Calculated properties

1. Ba₂HfZrSe₆ in P3̄m1, No. 164: GGA-PBE (remark: doubtful: it includes the strain energy of another functional's geometry) formation energy from the elements -1.60 eV/atom
2. V2HfCN2 in P3m1: GGA-PBE formation energy from the elements -0.98 eV/atom
3. MoTiS3Te in P3m1: PBE+D3(BJ) formation energy from the elements -0.94 eV/atom
4. Dion–Jacobson CsCa₂Nb₃O₁₀ in P4/mmm, No. 123: GGA-PBEsol (remark: doubtful: it includes the strain energy of another functional's geometry) formation energy from the elements -2.88 eV/atom